compound	system	theory	mean length of the stretching bonds [Å]
α-cristobalite SiO₂(101) surface with 4.9 single silanol groups per nm²	band of the Si-O stretch of O bonded to Hf and Si (mixed with the Hf-O stretch of O bonded to Hf and Si; one mode per cell) at the reacting site before the step Hf-O-H* + SiCl4 → Hf-O-SiCl3* + HCl (earlier: HfCl4 binds at O-H and loses Cl as HCl, then H2O replaces the grafted group's Cl with OH, releasing HCl (three times)), computational cell 1.6 nm² in area	PBEsol	1.619